otherwise H-covered Si(110), reaction SiH2Cl2(g) → SiH2Cl* + Cl* (dissociative adsorption) at two bonded surface atoms (bare Si and bare Si), 1.25 nm² cell; transition-state theory on rev-vdW-DF2//r2SCAN+rVV10 (remark: r2SCAN+rVV10 missed its lab check on barriers); log10(k/s⁻¹) from the adsorbed state at 800 °C: 11.3; log10(k/s⁻¹) from the adsorbed state at 1000 °C: 11.4